First-principles data

Calculations on an iron substitutional on manganese (Fe_Mn) in a sheet of Mn₂CoO₆ (25% Fe) with DFT (PBEsol) (remark: not the ground state; doubtful: the cells may be in different spin or electronic states, so their differences needn't come from the stated change) yield a density of states within about 0.4 eV of the Fermi energy of 0.545 states/eV per atom, a degree of spin polarisation around E_F of 3.62 % and a cell spin magnetic moment of 10.51 μ_B.
Calculations on an yttrium substitutional on terbium (Y_Tb) in MgCu2-type TbAl₂ (25% Y) with DFT-LDA yield a density of states within about 0.4 eV of the Fermi energy of 2.431 states/eV per atom, a degree of spin polarisation around E_F of -79.30 %, a cell spin magnetic moment of 18.25 μ_B and a largest on-site spin moment of 5.931 μ_B.
Calculations on a lead substitutional on indium (Pb_In) (site 4 of 5) in In₅GaTe₄Se₂ [P3m1] (1 in 15) with rev-vdW-DF2 yield a density of states within about 0.4 eV of the Fermi energy of 0.428 states/eV per atom.
With hybrid DFT (HSE06), we obtain for an iron substitutional on cobalt (Fe_Co) in CoPt₄ [I4/mmm] (1 in 5) a density of states within about 0.4 eV of the Fermi energy of 0.625 states/eV per atom, a degree of spin polarisation around E_F of -15.18 %, a cell spin magnetic moment of 17.18 μ_B and a largest on-site spin moment of 3.719 μ_B.
With v2-sregTM, we obtain for Zr substituting for W (site 1 of 3) in TaNbW4Mo2 [P-4m2] (12.5% Zr) a density of states within about 0.4 eV of the Fermi energy of 0.581 states/eV per atom.
Calculations on a neutral Mg vacancy in MgZrPdZn [F-43m] (32-atom cell) with r²SCAN+SOC yield a density of states within about 0.4 eV of the Fermi energy of 0.489 states/eV per atom.
Calculations on a neutral neon interstitial defect (Neᵢ) in Au₈In₃ [C2/m] (33-atom cell) with DFT (r2SCAN) yield a density of states within about 0.4 eV of the Fermi energy of 0.267 states/eV per atom.
With HLE17, we obtain for a neutral vacancy on the gallium sublattice (V_Ga) in Fe₂GaAl [Fm-3m] (32-atom cell) a density of states within about 0.4 eV of the Fermi energy of 0.691 states/eV per atom, a degree of spin polarisation around E_F of -56.29 % and a largest on-site spin moment of 2.554 μ_B.
Calculations on a neutral O vacancy (5-fold site) in LaBiRu2O6 [R3] (30-atom cell) with DFT (PBEsol) (remark: doubtful: the average over energy may be far from the value at the Fermi level itself, and can even change the other way) yield a density of states within about 0.4 eV of the Fermi energy of 0.651 states/eV per atom.
With optB86b-vdW, we obtain for Ru₆CuRhAl₁₆ [C2/m] a density of states within about 0.4 eV of the Fermi energy of 0.253 states/eV per atom.
Calculations on a neutral vacancy on the rhodium sublattice (V_Rh) (site 3 of 3) in WIrRh₂ [Amm2] (32-atom cell) with r²SCAN+SOC yield a density of states within about 0.4 eV of the Fermi energy of 0.612 states/eV per atom.
Calculations on a neutral vacancy on the tantalum sublattice (V_Ta) (site 3 of 3) in Ta₇Nb₉ [Pm-3m] (32-atom cell) with hybrid DFT (HSE06) yield a density of states within about 0.4 eV of the Fermi energy of 0.968 states/eV per atom.
Calculations on MoPt [Pmma] with WC yield a density of states within about 0.4 eV of the Fermi energy of 0.694 states/eV per atom.
Calculations on a neutral vacancy on the aluminum sublattice (V_Al) in Ba₂Au₃Zn₄Al [P-4m2] (40-atom cell) with optB88-vdW yield a density of states within about 0.4 eV of the Fermi energy of 0.504 states/eV per atom.
With DFT (r2SCAN), we obtain for MgIn₁₂Sn₃ [P4/mmm] a density of states within about 0.4 eV of the Fermi energy of 0.422 states/eV per atom.
Calculations on Pt substituting for Si in FeSi2 [P4/mmm] (6.25% Pt) with DFT (r2SCAN) yield a density of states within about 0.4 eV of the Fermi energy of 0.297 states/eV per atom.
Calculations on a neutral vacancy on the iridium sublattice (V_Ir) (site 1 of 2) in WFeIr₆ [P4/mmm] (32-atom cell) with hybrid DFT (HSE06) yield a density of states within about 0.4 eV of the Fermi energy of 0.440 states/eV per atom, a cell spin magnetic moment of 0.000 μ_B and a largest on-site spin moment of 3.734 μ_B.
With DFT (r2SCAN), we obtain for a cobalt substitutional on iron (Co_Fe) in MnFeGe [Pmmn] (1 in 8) a density of states within about 0.4 eV of the Fermi energy of 0.497 states/eV per atom, a degree of spin polarisation around E_F of -33.59 %, a cell spin magnetic moment of 43.56 μ_B and a largest on-site spin moment of 3.402 μ_B.
With r²SCAN+SOC, we obtain for Mg₅AgZn₂ [I4/mcm] a density of states within about 0.4 eV of the Fermi energy of 0.284 states/eV per atom.
With DFT (r2SCAN), we obtain for HfNiAuAl [P-3m1] a density of states within about 0.4 eV of the Fermi energy of 0.414 states/eV per atom.
Calculations on Zr₂Ir₆B [P4/mmm] with DFT (PBEsol) yield a density of states within about 0.4 eV of the Fermi energy of 0.389 states/eV per atom.
With hybrid DFT (HSE06), we obtain for a neutral vacancy on the tantalum sublattice (V_Ta) in TaNbW₂C₃ [R3m] (28-atom cell) a density of states within about 0.4 eV of the Fermi energy of 0.302 states/eV per atom.
Calculations on a neutral Mo vacancy in TaW2Mo [Imm2] (36-atom cell) with BEEF-vdW yield a density of states within about 0.4 eV of the Fermi energy of 0.543 states/eV per atom.
Calculations on a neutral vacancy on the tin sublattice (V_Sn) (site 4 of 4) in Sn₄GeSi₇ [Cm] (36-atom cell) with DFT (PBEsol) (remark: doubtful: it relaxed to a cell whose proportions differ from the given one's by over 8%) yield a density of states within about 0.4 eV of the Fermi energy of 0.140 states/eV per atom.
Calculations on a neutral vacancy on the gold sublattice (V_Au) in LaAuN [P4/nmm] (24-atom cell) with AM05 yield a density of states within about 0.4 eV of the Fermi energy of 0.248 states/eV per atom.
With vdW-DF2, we obtain for Ti₃InO [Cmcm] a density of states within about 0.4 eV of the Fermi energy of 0.694 states/eV per atom.
With DFT (PBEsol), we obtain for BaMg₁₁Zn [P-1] a density of states within about 0.4 eV of the Fermi energy of 0.466 states/eV per atom.
With DFT (PBEsol), we obtain for a copper substitutional on gold (Cu_Au) in Pd₅AuIn₄ [P4/mmm] (1 in 4) a density of states within about 0.4 eV of the Fermi energy of 0.345 states/eV per atom.
Calculations on a neutral gold-on-phosphorus antisite (Au_P) in Ba₆PtAu₂P [R3] (40-atom cell) with SG4 yield a density of states within about 0.4 eV of the Fermi energy of 0.725 states/eV per atom.
With r²SCAN+D3(BJ)-ATM, we obtain for a neutral vacancy on the niobium sublattice (V_Nb) (14-fold site) in Nb₄Ru₅Zn [P4/mmm] (40-atom cell) a density of states within about 0.4 eV of the Fermi energy of 0.753 states/eV per atom.
Calculations on a neutral silicon-on-carbon antisite (Si_C) (site 2 of 3) in Si₅C₃ [P3m1] (32-atom cell) with r²SCAN+rVV10 yield a density of states within about 0.4 eV of the Fermi energy of 0.129 states/eV per atom.
With TM, we obtain for Cu3Au-type Pt₃Sn a density of states within about 0.4 eV of the Fermi energy of 0.348 states/eV per atom.